{"formula": "tetragonal IrY2Si2", "sg": "P4/mbm, tetragonal", "xc": "SCAN+rVV10", "remark": "doubtful: it includes the strain energy of another functional's geometry", "formation enthalpy [eV per atom]": -1.04}
{"formula": "In3P2As", "sg": "Pmm2", "case": "neutral P vacancy (site 1 of 3), 24-atom cell, from the pure elements", "xc": "DFT-PBEsol", "energy of formation [eV]": 2.30}
{"formula": "MoTa4", "case": "film with its surfaces parallel to the (100) planes, thickness ≈ 11 Å, indexed as {210} in the underlying cubic cell, Zr substituted for the outermost Ta", "xc": "DFT-PBEsol", "average nearest-neighbor distance [angstrom]": 2.737, "out-of-plane distance between the outermost atoms [angstrom]": 10.20, "shortest interatomic distance between a substituted site and the remainder of the film [angstrom]": 2.817}
{"formula": "trigonal W2Nb3TaC3", "sg": "P3m1, trigonal", "xc": "BEEF-vdW", "electronic density of states near the Fermi level (within about 0.4 eV) [states/eV per atom]": 0.396}
{"formula": "Ag3Cu7", "sg": "R-3m", "case": "Mg substituting for Ag (next to 9 Ag and 3 Cu), 11.1% Mg", "xc": "r2SCAN+SOC", "electronic density of states near the Fermi level (within about 0.4 eV) [states/eV per atom]": 0.284}
{"formula": "W2Se3Te", "case": "2D sheet", "xc": "hybrid DFT (HSE06)", "remark": "doubtful", "ionisation energy [eV]": 5.41}
{"formula": "rhombohedral In2ZnS4", "sg": "R3m, rhombohedral", "case": "2D sheet, 1 layer thick", "xc": "r2SCAN+D3(BJ)", "average nearest-neighbor distance [angstrom]": 2.410, "out-of-plane distance between the outermost atoms [angstrom]": 9.419, "unit cell dimension a [angstrom]": 3.871}
{"formula": "monoclinic In2RbCsBr4", "sg": "C2, monoclinic", "xc": "MACE-MPA-0 (machine-learned potential)", "remark": "doubtful: it relaxed to a cell whose proportions differ from the given one's by over 8%", "bulk modulus [GPa]": 9}
{"formula": "tetragonal In2TaTi3 (110)", "sg": "P4/mmm, tetragonal", "case": "slab thickness = 7.0 Å", "xc": "r2SCAN+SOC", "surface energy per unit area [J/m^2]": 1.76}
{"formula": "monoclinic NiPdNa2O4", "sg": "P2/m, monoclinic", "xc": "DFT-PBEsol", "formation enthalpy [eV per atom]": -1.04}
{"formula": "Hf6CuTe2", "sg": "P-62m", "case": "(10-10) surface, 6.5 Å film", "xc": "DFT (r2SCAN)", "surface energy per unit area [J/m^2]": 1.33}
{"formula": "rhombohedral Pd4Mo", "sg": "R-3m, rhombohedral", "case": "neutral antisite Pd on the Mo sublattice, supercell size: 35 atoms", "xc": "DFT (r2SCAN)", "electronic density of states near the Fermi level (within about 0.4 eV) [states/eV per atom]": 1.070}
{"formula": "cubic ZnNiY2 (110)", "sg": "Fm-3m, cubic", "case": "slab thickness = 7.3 Å", "xc": "DFT-PBEsol", "surface energy per unit area [J/m^2]": 1.20}
{"formula": "monoclinic Co3Fe5B4", "sg": "Cm, monoclinic", "case": "Ni replacing Fe (site 4 of 5), 1-in-15 replacement", "xc": "HISS", "electronic density of states near the Fermi level (within about 0.4 eV) [states/eV per atom]": 0.225, "spin polarization around the Fermi energy [%]": 1.07, "M_tot per cell [μB]": 52.93, "maximum atom-resolved spin moment [μB]": 3.180}
{"formula": "tetragonal La2CaAs2", "sg": "P4/mbm, tetragonal", "xc": "OFR2", "remark": "doubtful: it includes the strain energy of another functional's geometry", "formation enthalpy [eV per atom]": -1.36}
{"formula": "tetragonal TiZnN2", "sg": "I-42d, tetragonal", "case": "neutral antisite Zn on the N sublattice, supercell size: 40 atoms", "xc": "DFT-PBEsol", "theoretical largest gap near EF [eV]": 1.567, "theoretical E_LUMO − E_HOMO [eV]": 0.000}